Simulation summary

According to r²SCAN+rVV10, a-TiO₂-Ta₂O₅-Y₂O₃-ZrO₂ (molar ratio 46.8:16.9:13:23.4) (remark: a learned potential made the glass) has a dielectric constant (electronic part) of 4.79 and a static dielectric constant κ of 26.5. At the r²SCAN+rVV10 level, a-HfO₂-Ta₂O₅-Y₂O₃ (molar ratio 71:21.9:7.1) (remark: a learned potential made the glass) shows a dielectric constant (electronic part) of 4.41 and a static dielectric constant κ of 20.1. According to r²SCAN+rVV10, a-GeO₂-Al₂O₃ (molar ratio 91.3:8.7) (remark: a learned potential made the glass) has a dielectric constant (electronic part) of 2.66 and a static dielectric constant κ of 6.57. According to r²SCAN+rVV10, amorphous Sb42Se58 (remark: a learned potential made the glass) has a dielectric constant (electronic part) of 11.4 and a static dielectric constant κ of 33.0. According to r²SCAN+rVV10, amorphous Si59Al25La16 oxynitride with 27% N (remark: a learned potential made the glass) has a dielectric constant (electronic part) of 3.13 and a static dielectric constant κ of 9.34. At the r²SCAN+rVV10 level, a-In₂O₃-SnO₂-ZnO (41.8 mol% In₂O₃ and 14.2 mol% ZnO, balance SnO₂) (remark: a learned potential made the glass) shows a dielectric constant (electronic part) of 4.42 and a static dielectric constant κ of 16.8. At the r²SCAN+rVV10 level, amorphous SiO₂/ZrO₂-doped HfO₂ (10 mol% SiO₂ and 9 mol% ZrO₂) (remark: a learned potential made the glass) shows a dielectric constant (electronic part) of 4.23 and a static dielectric constant κ of 18.3. At the r²SCAN+rVV10 level, a-HfO₂-Al₂O₃ (molar ratio 88.9:11.1) (remark: a learned potential made the glass) shows a dielectric constant (electronic part) of 4.15 and a static dielectric constant κ of 17.9. According to r²SCAN+rVV10, amorphous HfO2 (remark: a learned potential made the glass) has a dielectric constant (electronic part) of 4.40 and a static dielectric constant κ of 19.2. At the r²SCAN+rVV10 level, amorphous Y70Al11Zr10Hf9 oxide (remark: a learned potential made the glass) shows a dielectric constant (electronic part) of 3.93 and a static dielectric constant κ of 18.5. At the r²SCAN+rVV10 level, a-Hf₀.₇₄Mg₀.₁₉Al₀.₀₇O₀.₇₄N₀.₆₉ (remark: a learned potential made the glass) shows a dielectric constant (electronic part) of 5.44 and a static dielectric constant κ of 21.9. According to r²SCAN+rVV10, a-Se₅₆Sb₄₄ (remark: a learned potential made the glass) has a dielectric constant (electronic part) of 11.6 and a static dielectric constant κ of 29.6.